Computed values

At the r²SCAN level, the (10-2) surface of MnFe4Ga (P-1) shows a surface energy γ of 2.05 J m-2.
At the r2SCAN+rVV10 level, the (100) half-Heusler HfNiSn surface (without spin polarization) shows a surface energy γ of 2.33 J m-2.
At the r²SCAN level, the (102) ZnIn$_{2}$SnP$_{4}$ surface (I$\bar{4}$) shows a surface energy γ of 0.78 J m-2.
According to r2SCAN+rVV10, the (211) Li$_{2}$HgSnSe$_{4}$ surface (I$\bar{4}$2m) has a surface energy γ of 0.56 J m-2.
According to r²SCAN, the (11-20) surface of HfTi2MnCo8 (R3m) has a surface energy γ of 2.57 J m-2.
According to r²SCAN, the (130) surface of HfTiZnN (Cmcm) has a surface energy γ of 2.04 J m-2.
At the r²SCAN level, the (20$\bar{2}$1) Ti$_{2}$Mn$_{3}$Si surface (P6$_{3}$/mmc) shows a surface energy γ of 2.29 J m-2.
According to r2SCAN+rVV10, the (100) Gd$_{3}$Te$_{4}$ surface (I4/mmm) has a surface energy γ of 0.51 J m-2.
According to r²SCAN, the (011) La$_{2}$Os surface (Pnma) has a surface energy γ of 0.81 J m-2.
According to r²SCAN, the (113) Os$_{2}$Sn$_{3}$ surface (P$\bar{4}$c2) (remark: may be polar) has a surface energy γ of 1.46 J m-2.
At the r²SCAN level, the (122) FeCo$_{2}$B surface (Pnma) shows a surface energy γ of 2.75 J m-2.
At the r²SCAN level, the (100) TiCo$_{7}$ surface (Fm$\bar{3}$m) shows a surface energy γ of 2.44 J m-2.
At the r²SCAN level, the (100) Mo$_{3}$Co$_{3}$C surface (Fd$\bar{3}$m) shows a surface energy γ of 3.10 J m-2.
At the r2SCAN+rVV10 level, the (10-1) surface of AgGa(SeO4)2 (C2/m) shows a surface energy γ of 0.56 J m-2.
According to r²SCAN, the (111) SrLaAu$_{3}$ surface (Cmcm) has a surface energy γ of 0.73 J m-2.
At the r2SCAN+rVV10 level, the (001) InGaAlSb$_{3}$ surface (Imm2) shows a surface energy γ of 0.79 J m-2.
According to r²SCAN, the (11$\bar{2}$6) LiMgH$_{3}$ surface (R3c) has a surface energy γ of 0.65 J m-2.
At the r²SCAN level, the (11$\bar{2}$0) NbMnSi surface (P$\bar{6}$2m) shows a surface energy γ of 2.49 J m-2.
At the r²SCAN level, the (001) NbNi surface (Cmcm) (without spin polarization) shows a surface energy γ of 2.50 J m-2.
According to r2SCAN+rVV10, the (111) RbNa$_{2}$P surface (Pmmn) has a surface energy γ of 0.38 J m-2.
At the r²SCAN level, the (110) Ba$_{2}$Sb$_{2}$O$_{7}$ surface (Imma) (remark: may be polar) shows a surface energy γ of 1.08 J m-2.
At the r2SCAN+rVV10 level, the (112) CuAu-I ordered InGaAs$_{2}$ surface shows a surface energy γ of 0.74 J m-2.
According to r²SCAN, the (011) Ti$_{3}$C surface (Immm) has a surface energy γ of 2.30 J m-2.
According to r²SCAN, the (101) CeCr$_{2}$Si$_{2}$C surface (P4/mmm) has a surface energy γ of 1.74 J m-2.